Q: What does r2SCAN ΔSCF on r2SCAN+rVV10 geometries give for a C atom (bonded to 3 H and In; one of 3 alike) of intact adsorbed InMe3 on α-quartz SiO2(0001) with a geminal silanol surface concentration of 9.7 × 10¹⁴ cm⁻² (coverage 0.70 per nm²) (remark: not checked against measurements)?
A: The ΔE_B(C 1s) relative to gas-phase TMIn (C bound to 3 H and In) is -0.73 eV, the initial-state part of the C 1s shift (relative to C bonded to 3 H and In in gaseous InMe3) is 0.02 eV and the final-state (screening) part of the C 1s shift (relative to C bonded to 3 H and In in gaseous InMe3) is -0.75 eV.

Q: What does r2SCAN+rVV10 give for Mo(CO)6 adsorbed on amorphous HfO2 film surface with an areal OH density of 6.7/nm² (1.19 nm² cell) (remark: not checked against measurements; one patch of a glass that a learned potential made)?
A: The molecular E_ads, negative for exothermic adsorption is -0.75 eV.